First-principles data

r2SCAN-D4/SMD//B3LYP-D4 run on rupture of the Si–N linkage of Si(NH2)(OH)2-N(SiH3)2, a molecular model of silicon nitride, by F⁻ together with NH4⁺ in aqueous medium, 3 further explicit waters, etchant at 1 mol/L, its parts already together, associative path (remark: this method missed its lab check; the change with temperature is unreliable; ωB97M-V's Si-N barriers are far below those from measured etch rates) finished: log10 of the Eyring rate per bond in s⁻¹ (80 °C, 1 mol/L of preassociated etchant) = 5.3
DD-r2SCAN run on m-HfO2, W-for-Hf substitution neighboring an O monovacancy, on the O site with 3 Hf neighbours at a mean 2.08 Å, net spin 2 μB at charge -2 and 1 μB at charge -3 (remark: the spin is unsure) finished: transition level above valence band (-2/-3) = 5.57 eV, transition level below conduction band (-2/-3) = 1.01 eV
GGA-PBEsol run on P-decorated Σ7(321)/[-111] STGB in fcc-Cu, 1.05 solute atoms per nm² (remark: the same calculation in r2SCAN missed its lab check) finished: segregation energy from its most stable site in bulk Cu (negative if bound) (most stable site) = -0.85 eV
PBE0-D3(BJ)//ωB97X-D3(BJ) run on the gas-phase dissociative electron attachment e⁻ + Fe(CO)4(PMe3) → Fe(CO)4⁻ + PMe3 (remark: not checked against measurements; the double hybrid and the other functionals disagree) finished: thermochemical threshold energy at 0 K = -0.10 eV
HSE run on Ba/Nb co-substituted HfO2 (monoclinic, P21/c) with cation fractions of 6.25% and 12.5%, respectively, stress-free, one quasi-random Hf26Nb4Ba2O64 cell (remark: not checked against measurements) finished: calculated band gap (counting any defect levels) = 4.38 eV
r2SCAN+rVV10 run on bare TiO2 rutile (110) surface, surface Ti atom (bonded to 5 O, and to O of the adsorbate; 1.3 Å below the adsorbate-free surface's top heavy atom) beside reacted MoO2Cl2 (split into ClMoO2 (on O and Ti) and Cl (on Ti)), coverage 0.87 per nm² (remark: other products may be lower) finished: shortest bond length Ti-O = 1.91 Å, longest bond length Ti-O = 2.00 Å, bond length Ti-O (to the adsorbate) = 2.10 Å
r²SCAN run on an O vacancy near the interface of La-doped HfO2/SiO2 on Si(001), 0.3 Å into the amorphous SiO2 from interface 3, the second interface of SiO2 with HfO2, total charge 0, reaction: the O vacancy + H2 → 2 H on its cations (remark: one path at one site in one model; not checked against measurements) finished: energy of the initial state relative to the neutral site alone and H2 in the gas = 0.03 eV, energy of the transition state relative to the neutral site alone and H2 in the gas = 0.16 eV, energy of the final state relative to the neutral site alone and H2 in the gas = -1.10 eV
PBEsol on r2SCAN geometries run on Ag_Nb substitutional defect in amorphous Ni60Nb40, mean over sites (remark: not checked against measurements; a learned potential made the glass; only 2 sites gave a value) finished: substitution energy (against bulk Ag and bulk Nb) = 0.80 eV